First-principles data

formula & symmetry & method & result \\
\hline
Sr2GeN2 & Cmce & r2SCAN meta-GGA & density ρ 4.87 g/cc; energy above the lowest-energy combination of other phases 7 meV/atom; E_coh 4.21 eV atom⁻¹; DOS at the Fermi level 0.05 per eV per atom \\
Mn4FeGa & Amm2 & r2SCAN meta-GGA & density ρ 7.12 g/cc; energy above the lowest-energy combination of other phases 55 meV/atom; E_coh 3.46 eV atom⁻¹; DOS at the Fermi level 0.55 per eV per atom \\
Mg14ZnBi & P-6m2, #187 & r2SCAN meta-GGA & density ρ 2.86 g/cc; energy above the lowest-energy combination of other phases 56 meV/atom; E_coh 1.74 eV atom⁻¹; DOS at the Fermi level 0.36 per eV per atom \\
Rb2Zn5As4 & Cmcm, #63 & r²SCAN+rVV10 & density ρ 5.55 g/cc; energy above the lowest-energy combination of other phases -7 meV/atom; E_coh 2.47 eV atom⁻¹ \\
ZnGa2GeN4 & I-42m, #121 & r²SCAN+rVV10 & density ρ 6.14 g/cc; energy above the lowest-energy combination of other phases 5 meV/atom; E_coh 4.42 eV atom⁻¹ \\
BiCo2O6 & P-31m, #162 & r2SCAN meta-GGA & density ρ 7.43 g/cc; energy above the lowest-energy combination of other phases 15 meV/atom; E_coh 4.30 eV atom⁻¹; DOS at the Fermi level 0.56 per eV per atom \\
Cs5Bi2 & R-3m & r2SCAN meta-GGA & density ρ 4.52 g/cc; energy above the lowest-energy combination of other phases 2 meV/atom; E_coh 1.65 eV atom⁻¹ \\
Pd3Bi2 & Cmcm, #63 & r2SCAN meta-GGA & density ρ 11.74 g/cc; energy above the lowest-energy combination of other phases 26 meV/atom; E_coh 3.61 eV atom⁻¹; DOS at the Fermi level 0.50 per eV per atom \\
CrGeO4 & Cmmm, #65 & r2SCAN meta-GGA & density ρ 5.53 g/cc; energy above the lowest-energy combination of other phases 35 meV/atom; E_coh 5.09 eV atom⁻¹; DOS at the Fermi level 0.10 per eV per atom \\
Mo3Cr2MnB4 & Pm & r2SCAN meta-GGA & density ρ 7.96 g/cc; energy above the lowest-energy combination of other phases 34 meV/atom; E_coh 5.59 eV atom⁻¹; DOS at the Fermi level 0.48 per eV per atom \\
ScPtAl & P-62m, #189 & DFT (PBEsol) & density ρ 8.58 g/cc; energy above the lowest-energy combination of other phases 24 meV/atom; DOS at the Fermi level 0.77 per eV per atom \\
Zr4RhSi & Cmmm & r2SCAN meta-GGA & density ρ 7.01 g/cc; energy above the lowest-energy combination of other phases 18 meV/atom; E_coh 6.17 eV atom⁻¹; DOS at the Fermi level 0.82 per eV per atom \\
Zr2BeAs & P21/m, #11 & r2SCAN meta-GGA & density ρ 6.50 g/cc; energy above the lowest-energy combination of other phases -29 meV/atom; E_coh 5.40 eV atom⁻¹; DOS at the Fermi level 0.46 per eV per atom \\
Sr2LaFe2O7 & I4/mmm & r²SCAN+U & density ρ 5.85 g/cc; energy above the lowest-energy combination of other phases 7 meV/atom; DOS at the Fermi level 0.08 per eV per atom \\
Pb4As3 & R-3m, #166 & r²SCAN+rVV10 & density ρ 8.91 g/cc; energy above the lowest-energy combination of other phases 9 meV/atom; E_coh 3.18 eV atom⁻¹; DOS at the Fermi level 0.30 per eV per atom \\
BiSbTe3 & R3m & rev-vdW-DF2 & density ρ 7.01 g/cc; energy above the lowest-energy combination of other phases 3 meV/atom \\